Computed values

Compound, Case, Method, Remark, Result
polar orthorhombic (Pca21) HfO2 with Nd on 6.25% of the cation sites and compensating vacancies on 1.56% of the O sites, "(111) growth plane, +2% biaxial strain, disorder represented by a single quasi-random Hf30Nd2O63 supercell", r²SCAN, not checked against measurements, "tr(ε^S)/3 (static, relative) 26.1; out-of-plane static relative permittivity of the film, strain-clamped 24.0; orientationally averaged ε∞ 4.65; static dielectric tensor component ε11 at fixed strain, with 1 along the long axis a 21.1; static relative permittivity εr along the b axis at constant strain 27.5; static relative permittivity εr along the polar c-axis at constant strain 29.8"
P21/c HfO2 with 6.25% of the cations replaced by La and 6.25% by Nb, "epitaxially strained to the (001) plane of the polar phase at +2% biaxial strain, in its own lowest-energy orientation, single Hf28La2Nb2O64 SQS", PBEsol, not checked against measurements, "tr(ε^S)/3 (static, relative) 20.6; static out-of-plane κ at fixed strain, long and twofold axes in the film plane 23.9; orientationally averaged ε∞ 5.06; lowest principal clamped static permittivity ε^S 16.7; second-largest principal static permittivity at constant strain 20.6; ε_max^S (static, largest principal value) 24.4"
a (110) superlattice of rock-salt MgO and BeO, "2 and 2 cation planes in turn, stress-free, space group P1, pseudocubic axes a ≤ b, single domain at 0 K and fixed strain", r2SCAN+rVV10 with PBEsol's Born charges and ε∞, "not checked against measurements; the rock-salt cell is probably only metastable; r2SCAN+rVV10 misses the rise in permittivity seen in real (Be,Mg)O films", orientationally averaged static dielectric constant 8.85; static k value (out of plane) 7.38; static dielectric constant ε0 in the a direction 8.54; εb(0) 8.51; c-axis static dielectric constant 9.49
P21/c ZrO2 with 6.25% of the cations replaced by Al and 6.25% by Ta, "epitaxially strained to the (001) plane of the polar phase at +2% biaxial strain, in its own lowest-energy orientation, single Zr28Al2Ta2O64 SQS", PBEsol, not checked against measurements, "tr(ε^S)/3 (static, relative) 20.7; static out-of-plane κ at fixed strain, long and twofold axes in the film plane 23.4; orientationally averaged ε∞ 5.25; lowest principal clamped static permittivity ε^S 17.5; second-largest principal static permittivity at constant strain 21.3; ε_max^S (static, largest principal value) 23.4"
"La–Si co-doped polar o-phase ZrO2 (Pca2_1) with La on 6.25% and Si on 3.12% of cation sites, compensated by vacancies on 1.56% of O sites", "zero stress, one Zr29La2SiO63 special quasirandom structure (SQS)", LDA, "the polar phase is strongly distorted; the cell is held, and may deform if free", "tr(ε^S)/3 (static, relative) 33.6; static dielectric tensor component ε11 at fixed strain, with 1 along the long axis a 27.5; static relative permittivity εr along the b axis at constant strain 29.9; static relative permittivity εr along the polar c-axis at constant strain 43.4"
"(Y, Ta) co-doped rutile TiO2 with 1 Y and 1 Ta on Ti sites in 8 formula units", "lowest-energy configuration found, relaxed at zero stress, space group Cm, ideal rutile axes a ≤ b, single domain, clamped, 0 K", r2SCAN+rVV10 with PBEsol's Born charges and ε∞, "this method missed its lab check; a very soft mode makes the permittivity uncertain along one axis; the cell is polar, so this may be a frozen ferroelectric's response; undoped rutile TiO2 comes out much too soft", orientationally averaged static dielectric constant 165; static dielectric constant ε0 in the a direction 198; εb(0) 198; c-axis static dielectric constant 100
tetragonal (P42/nmc) ZrO2 with Ge on 6.25% of the cation sites, "clamped to the polar phase's (111) plane at -1% biaxial strain, in its own lowest orientation, one quasi-random Zr30Ge2O64 cell", LDA, the same calculation in r2SCAN+rVV10 missed its lab check; functionals disagree widely, "tr(ε^S)/3 (static, relative) 34.0; static permittivity normal to the film at fixed strain, with its fourfold axis at about 55° to the film's normal 37.9; lowest principal clamped static permittivity ε^S 22.2; second-largest principal static permittivity at constant strain 34.2; ε_max^S (static, largest principal value) 45.7"
"P42/nmc tetragonal HfO2, Ba on 6.25% of cation sites, compensating O vacancies on 3.12% of O sites", "epitaxially strained to the (001) plane of the polar phase at 0% biaxial strain, in its own lowest-energy orientation, single Hf30Ba2O62 SQS", r²SCAN, "the same calculation in r2SCAN+rVV10 missed its lab check; the tetragonal cell is distorted, and is tetragonal only on average", "tr(ε^S)/3 (static, relative) 26.5; static permittivity normal to the film at fixed strain, with its fourfold axis in the film's plane 30.4; lowest principal clamped static permittivity ε^S 21.7; second-largest principal static permittivity at constant strain 27.3; ε_max^S (static, largest principal value) 30.4"
anatase TiO2, "(001) film strained 50% of the way to the lattice of SrVO3, space group I41/amd, the ideal anatase cell's axes a ≤ b, single domain at 0 K and fixed strain", r2SCAN+rVV10 with PBEsol's Born charges and ε∞, this method missed its lab check, orientationally averaged static dielectric constant 53.5; total (electronic + ionic) out-of-plane dielectric constant 27.5; static dielectric constant ε0 in the a direction 66.5; εb(0) 66.5; c-axis static dielectric constant 27.5
polar Pca2₁ phase of HfO2 with 3.12 cat.% In and 3.12 cat.% Ta, "zero stress, one Hf30InTaO64 special quasirandom structure (SQS)", r2SCAN+rVV10, -, "tr(ε^S)/3 (static, relative) 21.2; static dielectric tensor component ε11 at fixed strain, with 1 along the long axis a 18.9; static relative permittivity εr along the b axis at constant strain 23.0; static relative permittivity εr along the polar c-axis at constant strain 21.5"
polar orthorhombic (Pca21) Hf0.5Zr0.5O2, "(001) film at +1% biaxial strain, one quasi-random Hf16Zr16O64 cell", r²SCAN, not checked against measurements, "tr(ε^S)/3 (static, relative) 24.8; out-of-plane static relative permittivity of the film, strain-clamped 25.5; orientationally averaged ε∞ 4.87; static dielectric tensor component ε11 at fixed strain, with 1 along the long axis a 21.1; static relative permittivity εr along the b axis at constant strain 27.8; static relative permittivity εr along the polar c-axis at constant strain 25.5"
"Ba-doped m-HfO2 (P21/c), 3.12 cat% Ba, with 1.56% compensating O vacancies", "epitaxially strained to the (001) plane of the polar phase at -3% biaxial strain, in its own lowest-energy orientation, single Hf31BaO63 SQS", r2SCAN+rVV10, not checked against measurements, "tr(ε^S)/3 (static, relative) 16.6; static εzz at fixed strain, z along the film normal, the long axis along z and the twofold axis normal to z 15.0; orientationally averaged ε∞ 4.63; lowest principal clamped static permittivity ε^S 14.3; second-largest principal static permittivity at constant strain 17.4; ε_max^S (static, largest principal value) 18.1"
polar orthorhombic (Pca21) ZrO2 with Ba on 3.12% of the cation sites and compensating vacancies on 1.56% of the O sites, "(001) film at -3% biaxial strain, one quasi-random Zr31BaO63 cell", PBEsol, not checked against measurements, "tr(ε^S)/3 (static, relative) 24.5; out-of-plane static relative permittivity of the film, strain-clamped 28.1; orientationally averaged ε∞ 5.52; static dielectric tensor component ε11 at fixed strain, with 1 along the long axis a 20.8; static relative permittivity εr along the b axis at constant strain 24.5; static relative permittivity εr along the polar c-axis at constant strain 28.1"
"Ga-doped m-Hf0.5Zr0.5O2 (P21/c), 6.25 cat% Ga, with 1.56% compensating O vacancies", "epitaxially strained to the (111) plane of the polar phase at +2% biaxial strain, in its own lowest-energy orientation, single Hf15Zr15Ga2O63 SQS", LDA, not checked against measurements, "tr(ε^S)/3 (static, relative) 20.3; static ε^S33 in the film frame, long axis at ~55° and twofold axis at ~55° to the film normal, normal within the obtuse monoclinic angle 20.7; orientationally averaged ε∞ 5.25; lowest principal clamped static permittivity ε^S 18.8; second-largest principal static permittivity at constant strain 20.5; ε_max^S (static, largest principal value) 21.8"
"TiO2:Ga (rutile, 2 Ga_Ti + 1 V_O in 8 f.u.)", "most stable configuration found, (101)-oriented film coherently strained on MoO2, P1 symmetry, axes of the ideal rutile cell, monodomain, 0 K, fixed strain", LDA, the same calculation in r2SCAN+rVV10 missed its lab check; for one orientation of the dopants; undoped rutile TiO2 comes out much too soft, orientationally averaged static dielectric constant 85.1; total (electronic + ionic) out-of-plane dielectric constant 51.6; static dielectric constant ε0 in the a direction 69.8; εb(0) 129; c-axis static dielectric constant 56.0
P21/c ZrO2 with 12.5% of the cations replaced by In and 12.5% by Ta, "zero stress, one Zr24In4Ta4O64 special quasirandom structure (SQS)", r²SCAN, -, "tr(ε^S)/3 (static, relative) 20.6; lowest principal clamped static permittivity ε^S 16.6; second-largest principal static permittivity at constant strain 21.8; ε_max^S (static, largest principal value) 23.4"